Computed values

Ti3SnS8 (space group No. 115) (at 20 GPa) was studied in PBE, where its cell volume per atom equals 16 Å3/atom.
Within WC, SnMg (space group Fm-3m) is found to have a calculated bandgap of 0.0 eV.
MoNiSi (space group No. 216) was studied in MACE-MPA-0 (machine-learned potential), where its Voigt–Reuss–Hill shear modulus equals 48.59 GPa, its E_VRH equals 134.6 GPa, its C11 equals 264.4 GPa, its C12 equals 161.6 GPa, its C44 equals 46.80 GPa and its Poisson's ratio (Voigt–Reuss–Hill average) equals 0.385.
Within SCAN, Cs2PdF6 (space group No. 225) (+2% uniaxial strain along [111]) (remark: doubtful) is found to have a hole effective mass (harmonic mean over directions) of 5.364 m_e.
Within LDA, Co3NiGe4 (space group No. 146) (-1.6% biaxial strain in the (0001) plane) is found to have a strain energy per atom of 6.279 meV/atom and a mean in-plane stress (negative in compression) of -5.467 GPa.
Within PBEsol+D3(BJ), In3GaP4 (space group No. 215) is found to have an E_f of -0.2 eV atom⁻¹.
Mg3S2Se (space group No. 187) was studied in LDA, where its hole effective mass (harmonic mean over directions) equals 0.514 m_e.
Within LDA, Ba7CaSn8O24 (space group No. 221) (remark: doubtful: it includes the strain energy of another functional's geometry) is found to have an E_f of -2.6 eV atom⁻¹.
A sheet of SnSe was studied in HSE06@PBE, where its calculated smallest direct gap equals 1.317 eV.
Within PBE, a two-dimensional (2D) nanosheet of Hf2TaSe6 (+1.6% biaxial strain in its plane) is found to have a nearest-neighbor distance averaged over all atoms of 2.654 angstrom, a vertical distance between the top and bottom atoms of 3.190 angstrom, a shortest Se–X distance (X in the first shell) of 2.626 angstrom and a longest Se–neighbour distance in the first coordination sphere of 2.703 angstrom.
InNiSb2 (space group No. 115) was studied in SevenNet-l3i5 (machine-learned potential), where its C11 equals 77.20 GPa, its C12 equals 42.24 GPa, its C13 equals 40.56 GPa, its C33 equals 42.35 GPa and its C44 equals 6.36 GPa.
Within r2SCAN, BeIn2P2S (space group P-6m2) is found to have a CBM effective mass of 0.38 m_e.